DFT results

We ran DFT (r2SCAN) on the (211) surface of KInSe2 (I4/mcm) and found that its specific surface energy is 0.33 J m⁻². When a (001) slab of Li$_{2}$PtIn$_{8}$ (P4/mmm) is calculated with DFT (r2SCAN), the specific surface energy is 0.48 J m⁻². When a (001) slab of Ca$_{2}$IrO$_{5}$ (Pnma) is calculated with r²SCAN+rVV10, the specific surface energy is 1.01 J m⁻². When a (102) slab of Y$_{2}$Si$_{3}$O$_{3}$N$_{4}$ melilite is calculated with DFT (r2SCAN), the specific surface energy is 1.83 J m⁻². When a (311) slab of rocksalt ThN is calculated with DFT (r2SCAN), the specific surface energy is 1.54 J m⁻². When NaCl (Fm-3m) is measured, the surface energy is 0.3 J/m² (experimental). When a (110) slab of NaCl is calculated with r²SCAN+rVV10, the specific surface energy is 0.40 J m⁻². When a (110) slab of CuFe$_{2}$GaTe$_{4}$ (I$\bar{4}$2m) is calculated with r²SCAN+rVV10, the specific surface energy is 0.50 J m⁻². When a (110) slab of LaSiTe$_{3}$ (P2$_{1}$/c) is calculated with r²SCAN+rVV10, the specific surface energy is 0.53 J m⁻². When a (001) slab of Ca$_{2}$Sb (I4/mmm) is calculated with r²SCAN+rVV10, the specific surface energy is 0.62 J m⁻². When the (112) surface of Ni4ZnAl3 (Pmmm) (no spin) is calculated with DFT (r2SCAN), the specific surface energy is 1.76 J m⁻². When a (021) slab of Sr$_{2}$BeO$_{3}$ (Cmce) is calculated with DFT (r2SCAN), the specific surface energy is 0.84 J m⁻². When the (101) surface of Na4SnS4 (P-421c) is calculated with DFT (r2SCAN), the specific surface energy is 0.32 J m⁻².